Calculated properties

* rhombohedral PbSi6C7 in R3m, no. 160: DFT-PBEsol average DOS within approximately ±0.4 eV of the Fermi level 0.037 states/eV per atom
* Mg2VO4 in Fd-3m, no spin: DFT (LDA) (remark: doubtful: the average over energy may be far from the value at the Fermi level itself, and can even change the other way) average DOS within approximately ±0.4 eV of the Fermi level 0.716 states/eV per atom
* cubic Mn3CuZn4 in Im-3m, no. 229, -3% equibiaxial strain in (111): DFT-PBEsol average DOS within approximately ±0.4 eV of the Fermi level 0.545 states/eV per atom, maximum local spin moment 3.120 μ_B
* goethite (HFeO2) in Pnma, no. 62, spin polarisation off: DFT-PBE average DOS within approximately ±0.4 eV of the Fermi level 0.748 states/eV per atom